DFT results

With rev-vdW-DF2, we obtain for Al(CH3)2Cl(ads) → Al(CH3)Cl(ads) + CH3(ads) on Ni2Al3(10-11) with Al termination a stretched Al-C bond length in the TS geometry (bond breaking) of 2.73 angstrom, a TS imaginary mode frequency with a frozen slab (absolute value) of 38 1/cm, a net adsorbate charge at the transition state from Bader analysis of -1.35 e and a ΔZPE‡ (forward) of -0.01 eV.